Computed values

compound & space group & case & method & remark & result \\
\hline
CSe2 & Pbcn & - & WC & - & computed direct band gap 2.192 eV \\
Ag4Zn2Sn2SOTe6 & Cm & - & MACE-MPA-0 (machine-learned potential) & - & bulk modulus K 39 GPa \\
Y3InN & Pm-3m & - & DFT-PBEsol & doubtful: two programs disagree under PBEsol & cell volume per atom 21.6 Å^3/atom \\
ordered CaAlSi0.5Ge0.5O4F & C2 & - & DD-PBE0 & - & computed direct band gap 8.423 eV \\
ZnPtF6 & P-31c & - & DFT (r2SCAN) & - & G_VRH 27.99 GPa; polycrystalline Young's modulus (Hill) 71.16 GPa; C11 72.28 GPa; C12 30.31 GPa; C13 43.45 GPa \\
Sr2CaIn2As4 & C2/m & - & PET-MAD-S 1.6 (machine-learned potential) & - & bulk modulus K 42 GPa \\
Mg4Pt2Ag & R-3m & -1.6% isotropic strain within the (0001) plane & DFT-PBEsol & - & cell volume per atom 17.5 Å^3/atom \\
C12H16CdN2S8 & C2/m & +1.6% biaxial strain in the (010) plane & DFT (LDA) & doubtful & harmonic mean of the directional hole effective masses 3.093 mₑ \\
BeFe2Si & P4/mmm & - & WC & - & computed bandgap 0.00 eV \\
Hg2Zn5S7 & R3m & - & PET-OMAD-S (machine-learned potential) & - & formation energy per atom -0.62 eV/atom \\
AuAgCl6 & P312 & +0.75% biaxial strain in the (0001) plane & hybrid DFT (HSE06) & - & cell parameter a 6.296 Å; c-axis length 5.863 Å; mass per unit volume 4.271 g/cm^3; average nearest-neighbour interatomic distance 2.387 Å; shortest Cl–neighbor distance in the first coordination shell 2.337 Å; longest Cl–neighbour distance in the first coordination sphere 2.736 Å \\
NbPd3Au5 & Imm2 & - & PBEsol+DMFT & - & computed bandgap 0.00 eV \\